Calculated properties

We ran DD-PBE0 on HSE06 geometries on Cd on Si's site in beta-Si3N4 (P63/m) (charge -1, spin 1/2, about Cs symmetry, nucleus: Cd with 4 N at 2.04 to 2.14 Å, part of the defect, 2.14 Å from the atom with the most spin) (remark: the isotropic part lacks core polarization) and found that its ¹¹¹Cd isotropic hyperfine coupling constant is 65.1 MHz and its anisotropic ¹¹¹Cd hyperfine coupling constant b (A∥ = a + 2b) is 4.49 MHz.
When the recoil ejection of O from the surface of Ru(0001), with a quarter layer of O in hcp hollows (2×2) (outermost O atom with 3 O-Ru bonds to the surface, recoil along the outward surface normal, 1.01 nm² cell, 0 K) is calculated with r²SCAN molecular dynamics (remark: this method missed its lab check on differences between elements' cohesive energies), the recoil energy at the ejection threshold is 6.13 eV and the ratio of threshold recoil energy to frozen-atom removal energy is 1.03.
We ran harmonic transition-state theory on rev-vdW-DF2 on the dissociation of AlH(CH3)2* into AlH(CH3)* and CH3* on the Al-terminated Al3Ta(110) slab precovered by N(CH3)2 at 3.6 per nm² (1.4 nm² of surface per periodic cell) (remark: this method missed its lab check on clean surfaces' barriers; an adsorbed state may be short-lived; the layer rearranges into a higher form than its reference, and a lower one may exist; only an estimate, as no saddle converged) and found that its log₁₀(k_−1/s⁻¹), reverse step, per site with θ = 1 for each reacting adsorbate, T = 300 °C is 5.9.
When Si-Si bond cleavage by aqueous HF in the Si(OH)3-Si(GeH3)3 cluster model of SiGe (explicit solvation by 3 further H2O, 1 mol dm⁻³ etchant, by an associative mechanism) is calculated with LC-ωPBE-D3(BJ)/SMD//B3LYP-D4 (remark: this method missed its lab check; the change with temperature is unreliable), the base-10 logarithm of the per-bond Eyring rate in s⁻¹ at 80 °C and an etchant concentration of 1 mol L⁻¹ is -0.6.
When a Ge vacancy near the interface of SiO2 on relaxed Si0.25Ge0.75(001) (3.3 Å into the Si0.25Ge0.75 from interface 2, at a site bonded to 3 Ge + 1 Si) is calculated with HISS (remark: one site in one model; the defect moves or rebonds away from this site; a nearby site is lower; a lower state of another sort isn't counted; its rebonding leaves an atom further out short of a bond; not converged with the cell's size; the same calculation in HSE06 missed its lab check), the E_t − E_v (-2/-4), Si0.25Ge0.75 is 1.11 eV.
When F substituting for O neighboring Nb substituting for Hf in baddeleyite-type hafnium dioxide (charge -1, spin 1/2, on the O site with 3 Hf at a mean 2.08 Å, about C1 symmetry, nucleus: Hf with 7 O at 2.08 to 2.25 Å, 3.21 Å from the atom with the most spin) is calculated with PBEsol on HSE06 geometries (remark: this charge is never the stable one), the N↑ − N↓ in the atom's Voronoi cell is -0.015 electrons.
When lithium interstitial at the Ga-core Lomer edge dislocation in gallium(III) arsenide (F-43m) (Burgers vector 1/2⟨110⟩, line along ⟨110⟩, glide plane (001), core structure: 5/7 ring, one defect per 16.0 Å of line) is calculated with dielectric-dependent r²SCAN hybrid on r²SCAN geometries (remark: the same calculation in r2SCAN missed its lab check in Si; includes the potential of a charged line, which depends on the cell; the crystal between the cell's cores is strongly sheared), the dislocation binding energy of the defect with charge +1, positive if attractive is 0.70 eV.
We ran DFT (PBEsol) on a lone Ag ad-atom on Rh(111) (no reaction with the surface) (remark: the same calculation in r2SCAN+rVV10 missed its lab check) and found that its energy released on adsorbing a free atom from vacuum (positive if exothermic) is 2.79 eV.
We ran r2SCAN meta-GGA on Cr migration by the vacancy mechanism in RuAl (Pm-3m) (on Al's site, paired with a vacancy of Al) (remark: not checked against measurements; activation energies built on it missed their lab check) and found that its barrier to long-range 3D migration is 3.70 eV and its energy of the highest solute–vacancy exchange transition state above the lowest-energy solute–vacancy pair is 3.70 eV.
We ran HISS on one added water molecule (whole or as two hydroxyls) in amorphous Ga-Zn oxide (Ga:Zn = 2:1) (Fermi level at the conduction band minimum, against water vapour) (remark: a learned potential made the glass; not checked against measurements, and a related check on crystals missed; without dispersion) and found that its standard deviation of the hydroxyl-pair formation energy over sites neighbouring voids, charge 0 is 0.36 eV and its spread (standard deviation) of the formation energy across near-void sites, charge state 0, as a whole molecule is 0.19 eV.
When O substituting for C neighboring S substituting for C in 4H-silicon carbide (4H polytype, charge +1, spin 1/2, on the hexagonal site of C and the hexagonal site of C, about C1 symmetry, nucleus: Si with 3 C at 1.83 to 1.85 Å and 1 S at 2.18 Å, 3.05 Å from the atom with the most spin) is calculated with DD-PBE0 on HSE06 geometries (remark: probably depends on the cell's size; sensitive to the k-mesh), the N↑ − N↓ in the atom's Voronoi cell is 0.061 electrons.
When the reaction Al(dmae)* + 2 F* → Al vacancy + AlF2(dmae)(g) (dmae = 2-dimethylaminoethoxide) at a top Al atom (originally bonded to 5 F) on (01-12) surface of α-AlF3 at its pentacoordinate site (simulation cell with a 1.92 nm² cross-section parallel to the surface) is calculated with rev-vdW-DF2//r²SCAN+rVV10 (remark: not checked against measurements), the desorption energy (E_des) of the etch product is 4.77 eV.
When the etch step (*Ge)2(*SiH)Ge• + IF5(g) → (*Ge)2(*SiH)GeF + IF4(g) (the dangling bond taking F from IF5) on hydrogen-passivated Si0.5Ge0.5(100)-2×1 surface with a single H bonded to every dimer atom (computational cell spanning 1.22 nm² in the surface plane) is calculated with HSE06-D3(BJ)//r²SCAN+rVV10 (remark: not checked against measurements; one random arrangement of the alloy; other bonds change too), the reaction energy from separated reactants to separated products is -0.81 eV, the reaction energy ΔE_r (free reactants to adsorbed products, desorption excluded) is -2.56 eV and the desorption energy of the gas-phase product is 1.75 eV.
We ran r2SCAN meta-GGA on an O atom (bonded to 2 In and 2 Zn; 3.73 Å from the defect) at interstitial H (charge +1; as a hydroxyl; nearest metals Zn at 2.4 Å, In at 2.6 Å, In at 2.8 Å, In at 2.8 Å and In at 3.4 Å) in amorphous ternary oxide containing indium and zinc in a mole ratio of 2 to 1 (remark: such values missed their lab check; a learned potential made the glass; includes a lasting rearrangement of the glass) and found that its C_Q(¹⁷O) is 2.53 MHz and its asymmetry parameter of the nuclear quadrupole interaction is 0.04.
When Pca2₁ Hf0.5Zr0.5O2 with 3.12% La on cation sites and 1.56% H on anion sites (at zero stress, single quasirandom Zr16Hf15LaO63H supercell without domain walls, tensor axes: 1 long axis, 3 along P (P = 0 in fluorite)) is calculated with DFT-LDA (remark: not checked against measurements), the stiffness tensor element c44 is 90 GPa, the stiffness tensor element c55 is 93 GPa and the stiffness tensor element c66 is 130 GPa.
When gaseous NI2 (name: nitrogen diiodide) is calculated with G0W0@ωB97X-D3(BJ)//ωB97X-D3(BJ) (remark: not checked against measurements), the ionization energy of occupied level 7, counted from the highest, degenerate levels grouped is 12.7 eV, the ionization energy of occupied level 8, counted from the highest, degenerate levels grouped is 13.1 eV, the ionization energy of occupied level 9, counted from the highest, degenerate levels grouped is 13.4 eV, the ionization energy of occupied level 10, counted from the highest, degenerate levels grouped is 13.7 eV, the ionization energy of occupied level 11, counted from the highest, degenerate levels grouped is 14.1 eV and the ionization energy of occupied level 12, counted from the highest, degenerate levels grouped is 19.3 eV.
We ran LAK with a full core hole on r²SCAN geometries on an O atom (neighbours Ga at 1.83 Å (which has 4 O), Ga at 1.87 Å (4 O), Ga at 2.18 Å (6 O); 2.01 Å from the defect) at an O vacancy (charge +2; the missing O was bonded to 2 Ga and 1 Zn; nearest metals Zn at 1.6 Å, Ga at 2.2 Å, Ga at 2.6 Å, Zn at 3.2 Å and Ga at 3.3 Å) in amorphous ternary oxide containing gallium and zinc in a mole ratio of 1 to 1 (remark: such values missed their lab check; a learned potential made the glass; includes a lasting rearrangement of the glass) and found that its shift in the O K-edge absorption threshold with respect to the same atom without the defect is 0.54 eV and its O K-edge absorption centroid shift relative to the same atom without the defect is -0.43 eV.
We ran ωB97M-V/SMD//B3LYP-D4 on the reaction of the HF2⁻ anion with Zr(OH)3–OZr(OH)3 (model compound for ZrO2) that cleaves the Zr–O linkage in water (microsolvated by 4 extra waters, 1 mol/L etchant, metal binds the entering ligand first) (remark: this method missed its lab check; the change with temperature is unreliable; the metal has fewer neighbors than in many solids, so may react far more easily than its film; the metal may hold too few waters; ωB97M-V's barriers on metals are below measured ones; forms with a further bridge, which can be much lower, were left out) and found that its Δ‡G at 80 °C (greatest increase from the reactants or any preceding local minimum) is 58.6 kJ mol⁻¹ and its base-10 logarithm of the per-bond Eyring rate in s⁻¹ at 80 °C and an etchant concentration of 1 mol L⁻¹ is 4.2.
When gaseous Co(SiClF2)(tmeda)Cl (tmeda: tetramethylethylenediamine) is calculated with r²SCAN-D4//ωB97X-D3(BJ), the energy of the doublet relative to the quartet is 20.1 kJ mol⁻¹.
When an O vacancy near the interface of monoclinic HfO2(001) on amorphous SiO2 (2.2 Å into the amorphous SiO2 from interface 1, total charge 0, reaction: among the atoms of Si-Si + HCl, a step that breaks Si-Si and Cl-H and forms Hf-Cl, Hf-O, Si-Cl, Si-O and Si-H) is calculated with r²SCAN + transition-state theory with a kT/h prefactor (remark: one path at one site in one model; a more direct path may be much lower; HSE06 and r2SCAN have different tops; r2SCAN's zero-point terms may not suit the hybrids; not checked against measurements), the log10(k_f/s⁻¹) with zero-point energy correction at 125 °C is -3.1, the log10(k_f/s⁻¹) with zero-point energy correction at 400 °C is 3.7, the common logarithm of the zero-point-corrected back-reaction rate in s⁻¹ at 125 °C is -29.8 and the common logarithm of the zero-point-corrected back-reaction rate in s⁻¹ at 400 °C is -12.1.
We ran r²SCAN+rVV10 on RuCp2 adsorbed on fluorinated MgO(111), with 13.1 bridging F per nm² (coverage 1.09 per nm², intact) and found that its minimum nonbonded C(ads)···Mg(surf) distance is 3.75 Å.
We ran r²SCAN+rVV10 on an ordered monolayer of NbOI2-type NbOFCl with alternating Cl and F bridges whose metals pair up across Cl (antipolar state, polarization alternating row by row of cells, polar form's lattice parameters) (remark: not checked against measurements) and found that its energy referenced to the polar configuration is -10.30 meV per 8-atom cell.
When the band of the symmetric Mo-F stretch of F bonded to Mo (one mode per cell) at the reacting site after the step O-MoF5* + H2O → O-MoF4(OH)* + HF (earlier: MoF6 binds at O-H and loses F as HF) on (0001)-oriented α-Al2O3 with a hydroxylated surface (15.3 bridging OH sites/nm²) (cell covering 1.4 square nanometres) is calculated with r²SCAN+rVV10 (remark: the product may have lower forms), the mean bond length ⟨r⟩ of the stretching bonds is 1.893 Å and the Cartesian interatomic force constant along the bond is 17.6 eV/Å².
We ran RPBE//rev-vdW-DF2 on the reaction Si2Cl6* → SiCl2SiCl3* + Cl* on Si-terminated C54-TiSi2(111) precovered with 3.3 (Cp) per nm² (1.82 nm² of surface per periodic cell) (remark: the barrier may be too high, as the path starts above the reactants' lowest state; the barrier may be too low, as DFT didn't follow the whole path; the reactant is unbound in this method, so this means little) and found that its barrier height from the adsorbed reactant to the transition state is 2.15 eV.
When gaseous Rh(allyl)(CO)2 (name: (allyl)dicarbonylrhodium) is calculated with binary-encounter-Bethe (BEB) theory on Hartree-Fock orbitals with an ωB97M-V threshold (remark: not checked against measurements), the total ionisation cross section σ_ion for 8 eV electrons is 0.00319 Å², the total ionisation cross section σ_ion for 10 eV electrons is 0.353 Å², the total ionisation cross section σ_ion for 12 eV electrons is 1.15 Å², the total ionisation cross section σ_ion for 15 eV electrons is 2.72 Å² and the total ionisation cross section σ_ion for 20 eV electrons is 5.84 Å².
When an ordered monolayer of the alcohol C12H26O (R-OH → RO* + H*, R = dodecyl, H* on a surface anion) on pristine AlN(10-10) (areal density 3.24 nm⁻², 1-molecule supercell) is calculated with rev-vdW-DF2 (remark: not checked against measurements), the energy of reaction per attached molecule starting from the unfunctionalised substrate and the gas (negative if downhill) is -4.07 eV and the reaction energy per unit area relative to the uncoated surface and gas-phase molecules (negative = favorable) is -13.2 eV/nm².
When the H-decorated V_N near the interface between Si3N4 and the polar GaN surfaces (depth 1.4 Å in a-Si3N4 from interface 2 with the N face (000-1) of GaN) is calculated with HSE06 hybrid DFT (remark: one site in one model; the passivant doesn't stay bonded at the defect; its depth differs with its charge; not checked against measurements), the hydrogen binding energy referenced to the free atom (Fermi energy at the GaN valence-band maximum, positive if favourable) is 5.75 eV and the H binding energy relative to the gas-phase atom (positive when bound, E_F midway between the VBM and CBM of GaN) is 4.14 eV.
We ran r²SCAN on HSE06 geometries on Be on C's site next to a vacancy of C in C (Fd-3m) (charge -1, spin 1/2, about Cs symmetry, nucleus: C with 3 C at 1.51 to 1.53 Å and 1 Be at 1.74 Å, 4.02 Å from the atom with the most spin) and found that its N↑ − N↓ in the atom's Voronoi cell is 0.067 electrons.
When O_i in a melt-quenched a-InGaZnO4 model, dT/dt = -270 K/ps during the quench (charge -2, as an oxide ion, with O bonded to Ga at 1.96 Å, Zn at 2.09 Å, In at 2.22 Å, In at 2.29 Å) is calculated with r2SCAN meta-GGA (remark: a learned potential made the glass), the ω_max of the defect (harmonic, host fixed) is 507 cm-1 and the AIM charge q(O) of that atom is -1.29 e.
We ran HSE06 hybrid DFT on Ag substituting for Ga in Al7GaN8 (Cm) (alloy with ordered site occupancies) (remark: a further charge may be stable) and found that its most positive stable charge is 1 e and its lowest stable charge state is -2 e.
When the reaction Si-H + H2 → Si-H + H2 of one molecule with one Si-H bond in a-SiCN:H (21 at.% H, Si46N32C26H28) (one representative 1.46 Å bond, attacked Si coordinated by 1 H and 3 N, leaving H by 1 Si) is calculated with r²SCAN+rVV10 (remark: this method missed its lab check on reaction energies; the glass is a bond-switching model; this glass's gap and easiest reactions may be those of defects; an exchange, so it measures only a rearrangement of the glass), the reaction free energy (25 °C, 1 bar of each gas, by-product in the gas phase) is 0.00 eV, the reaction free energy (400 °C, 1 bar of each gas, by-product in the gas phase) is 0.00 eV and the reaction free energy (900 °C, 1 bar of each gas, by-product in the gas phase) is 0.00 eV.
When an ordered monolayer of the sulfonic acid C10H5F17O3S (R-SO3H → RSO3* + H*, R = 1H,1H,2H,2H-perfluorodecyl, H* on a surface anion) on bare anatase TiO2(101) (2.58 molecules per nm², 1 per cell) is calculated with BEEF-vdW on rev-vdW-DF2 geometries (remark: this kind of calculation missed its lab check; such changes were mostly too negative), the work function shift ΔΦ on coating (vacuum-level step, excluding band bending) is 0.15 eV.